Simulation summary

## CrRh2Pb in I4/mmm, +1% biaxial strain in the (001) plane
TM results
R(589 nm): 64.06 %
refractive index n (λ = 589 nm): 3.477
extinction coefficient k at 589 nm: 4.319
refractive index n (λ = 193 nm): 1.669
extinction coefficient k at 193 nm: 2.031

## CaTiS3 in Pm-3m
r2SCAN+rVV10 results
R(589 nm): 53.17 %
refractive index n (λ = 589 nm): 4.351
extinction coefficient k at 589 nm: 2.921
refractive index n (λ = 193 nm): 1.250
extinction coefficient k at 193 nm: 1.264

## NiAs-type BaO in P63/mmc, -2.4% biaxial strain in the (11-20) plane
G0W0+BSE results
R(589 nm): 14.38 %
refractive index n (λ = 589 nm): 2.222
measured: unstrained BaO (Fm-3m): refractive index 1.98 (at 589.3 nm, 293 K)

## Nb5Mo3 in P4/mmm
SCAN results
R(589 nm): 59.51 %
refractive index n (λ = 589 nm): 3.515
extinction coefficient k at 589 nm: 3.787
refractive index n (λ = 193 nm): 0.998
extinction coefficient k at 193 nm: 3.024

## PtRu8 in I4/mmm, tetragonal
GGA-PBEsol results
R(589 nm): 75.78 %
refractive index n (λ = 589 nm): 3.467
refractive index n (λ = 193 nm): 0.752

## ZrTi3Co2Si2 in Pm, monoclinic
r²SCAN results
R(589 nm): 55.67 %
refractive index n (λ = 589 nm): 3.428
extinction coefficient k at 589 nm: 3.365
refractive index n (λ = 193 nm): 1.654
extinction coefficient k at 193 nm: 2.007

## TiVCr2N4 in Pmmm, orthorhombic, 6 GPa
GGA-PBEsol results
R(589 nm): 56.70 %
refractive index n (λ = 589 nm): 2.159
extinction coefficient k at 589 nm: 3.156
refractive index n (λ = 193 nm): 2.297
extinction coefficient k at 193 nm: 1.918

## Ni5AlSe2 in I4/mmm, tetragonal, (001) biaxial strain, ε = +0.75%
r2SCAN+D3(BJ) results
R(589 nm): 57.74 %
refractive index n (λ = 589 nm): 2.753
extinction coefficient k at 589 nm: 3.461
refractive index n (λ = 193 nm): 1.682
extinction coefficient k at 193 nm: 1.544

## K2MgCl2I2 in I4/mmm, at 1 GPa
G0W0+BSE results
R(589 nm): 9.117 %
refractive index n (λ = 589 nm): 1.865

## Cu2HgSnS2Se2 in P1, triclinic, 1 GPa
GGA-PBEsol results
R(589 nm): 33.34 %
refractive index n (λ = 589 nm): 3.174
extinction coefficient k at 589 nm: 1.274
refractive index n (λ = 193 nm): 1.980
extinction coefficient k at 193 nm: 1.861

## WC in P4/nmm, tetragonal
LDA results
R(589 nm): 59.78 %
refractive index n (λ = 589 nm): 2.034
extinction coefficient k at 589 nm: 3.320
refractive index n (λ = 193 nm): 2.537
extinction coefficient k at 193 nm: 2.097

## D022 VAl3 in I4/mmm, +2.4% shear strain between [100] and [001]
optB88-vdW results
R(589 nm): 55.13 %
refractive index n (λ = 589 nm): 5.247
extinction coefficient k at 589 nm: 2.784
refractive index n (λ = 193 nm): 0.839
extinction coefficient k at 193 nm: 3.116

## A15 Cr3Ge
mBEEF results
R(589 nm): 66.56 %
refractive index n (λ = 589 nm): 4.384
extinction coefficient k at 589 nm: 4.843
refractive index n (λ = 193 nm): 1.699
extinction coefficient k at 193 nm: 2.039

## Hf2V3Os in R-3m, rhombohedral
r²SCAN results
R(589 nm): 67.02 %
refractive index n (λ = 193 nm): 1.405

## TiRu6Al in Pmm2, orthorhombic
MGGAC results
R(589 nm): 66.82 %
refractive index n (λ = 589 nm): 4.233
extinction coefficient k at 589 nm: 4.863
refractive index n (λ = 193 nm): 0.895
extinction coefficient k at 193 nm: 2.572

## CdNbO3 in R-3
r²SCAN results
R(589 nm): 19.85 %
refractive index n (λ = 589 nm): 1.900
extinction coefficient k at 589 nm: 1.036
refractive index n (λ = 193 nm): 1.637
extinction coefficient k at 193 nm: 1.324